{"formula": "rhombohedral KI2", "sg": "R-3m", "xc": "HSE", "theoretical band gap [eV]": 2.1}
{"formula": "monoclinic Y2BiSbSe6", "sg": "Pm", "case": "at the lattice parameters of Y2BiSbS6", "xc": "r²SCAN", "theoretical band gap [eV]": 0.7}